Simulation summary

Q: What does transition-state theory on ωB97M(2)//PBE0-D3(BJ) give for the gas-phase reaction B(OtBu)3 + HF → BF(OtBu)2 + tBuOH (remark: not checked against measurements; the barrier from the reactants' complex may be much higher)?
A: The log10(k_obs/s⁻¹) under pseudo-first-order conditions, 100 Pa co-reactant, 200 °C is -5.1, the log10(k_obs/s⁻¹) under pseudo-first-order conditions, 100 Pa co-reactant, 300 °C is -3.7 and the log10(k_obs/s⁻¹) under pseudo-first-order conditions, 100 Pa co-reactant, 400 °C is -2.7.

Q: What does r²SCAN ΔSCF on r²SCAN+rVV10 geometries give for a surface Si atom (bonded to 3 O, and to N of the adsorbate; 1.4 Å below the adsorbate-free surface's top heavy atom) beside reacted HNCO (turned into CH2NO2 (with OH from the slab, on Si)) on α-cristobalite SiO₂(101) with 4.9 Q³ silanols/nm² (at a coverage of 0.61/nm²) (remark: its lab check passed, but had no case like this; other products may be lower)?
A: The Si 2p3/2 core-level binding energy (CLBE, from the surface's pre-adsorption vacuum level, aligned to one measured peak) is 108.65 eV, the Si 2p3/2 chemical shift referenced to the substrate's own Si 2p3/2 line is 0.01 eV, the ΔBE_initial(Si 2p3/2) vs. substrate peak is 0.07 eV and the Si 2p3/2 core-level shift from the substrate line (final-state part only) is -0.06 eV.

Task: estimate the rev-vdW-DF2 result for SiClF₃ adsorbed on the Si-terminated (112) surface of tetragonal MoSi₂.
Answer: vibrational zero-point energy change accompanying adsorption 0.02 eV, total net Bader charge summed over the adsorbate atoms -0.05 e, Δφ on adsorption at 1.24 nm² per adsorbate 0.04 eV and harmonic ν_max of the adsorbate 960 1/cm

Task: estimate the ωB97M-V/C-PCM//B3LYP-D4 result for the aqueous cleavage of the Si-N bond of SiH(OH)2-NHSiH3 (a cluster model of silicon nitride) by HF2⁻ (3 further explicit waters, etchant at 1 mol/L, associative path) (remark: this method missed its lab check; the change with temperature is unreliable; ωB97M-V's Si-N barriers are far below those from measured etch rates).
Answer: base-10 logarithm of the per-bond Eyring rate in s⁻¹ at 80 °C and an etchant concentration of 1 mol L⁻¹ 2.2

Task: estimate the transition-state theory on r²SCAN+rVV10 result for a single Ru adatom on one layer of pseudomorphic Ag on Mo(110) (remark: not checked against measurements; the clean slab's structure differs between functionals; the added element's arrangement is assumed).
Answer: hop frequency per pathway in the easiest direction at 25 °C 2.3e+07 s⁻¹, hop frequency per pathway in the easiest direction at 100 °C 2.4e+08 s⁻¹, hop frequency per pathway in the easiest direction at 250 °C 3.3e+09 s⁻¹ and hop frequency per pathway in the easiest direction at 400 °C 1.4e+10 s⁻¹

Task: estimate the r²SCAN result for a C_O-Ti_Ga pair in beta-Ga₂O₃ (charge +1, at a 3-fold site of O and a 6-fold site of Ga, Cs symmetry, atom: the defect's C, with 1 O, 2 Ga and 1 Ti as neighbours).
Answer: on-site force constant along the stiffest axis (all other atoms fixed) 24.2 eV/Å², on-site force constant along the intermediate principal axis (all other atoms fixed) 22.0 eV/Å² and smallest eigenvalue of the on-site force-constant matrix with all other atoms held fixed 17.7 eV/Å²

Task: estimate the r²SCAN result for one excess H2O in molecular or dissociated (2 OH) form in a-InGaZnO₄ generated by melt quenching at 270 K/ps (at a site beside a void where it rests at charge 0 as two hydroxyls, with O bonded to Ga at 1.99 Å, Zn at 2.02 Å, Zn at 2.03 Å, and O bonded to Ga at 2.03 Å, In at 2.26 Å, In at 2.46 Å) (remark: a learned potential made the glass; not checked against measurements, and a related check on crystals missed; one site in one model).
Answer: energy change on splitting the molecule into two hydroxyl groups -0.84 eV

Task: estimate the HSE06 result for a N_O-V_O pair in ordered Hf₀.₅Zr₀.₅O₂ in Pc (polar orthorhombic phase, Hf and Zr in alternate (001) planes, charge 0, spin 1/2, on the O site with 1 Hf and 2 Zr at a mean 2.11 Å and the O site with 2 Hf and 2 Zr at a mean 2.19 Å, about C1 symmetry, nucleus: Zr with 6 O at 2.10 to 2.22 Å, with the most spin) (remark: the isotropic part is numerically unsure by about 3 MHz; the isotropic part lacks core polarization).
Answer: smallest-magnitude principal value of the ⁹¹Zr hyperfine tensor -124 MHz, A(⁹¹Zr) principal value (middle in magnitude) -128 MHz and ⁹¹Zr hyperfine interaction tensor eigenvalue of greatest magnitude -175 MHz